antimony selenobromide in P3m1 (P3m1 site ordering, fraction of unlike pairs = 12%) was studied in r²SCAN+D3(BJ), where its atomic volume equals 30 Å^3/atom.

copper aluminum ditelluride in I-42d (uniaxially strained by -1.5% along [001]) was studied in GGA-PBEsol, where its electron effective mass equals 0.10 m0.

Within DFT-LDA, FeNi2Se4 in C2/m (spins parallel) is found to have a magnetic moment of 0.1 μB/atom.

MgMn7S4Se4 in P3m1 (with the lattice vectors of MgZn7S4Se4) was studied in PBEsol+DMFT, where its largest long-lived d-shell local moment in the paramagnetic state equals 4.744 μB and its largest instantaneous d-shell magnetic moment equals 4.770 μB.